DFT results

[PBEsol] Zr2NiZn3 [P63/mmc]: enthalpy of formation = -0.35 eV atom⁻¹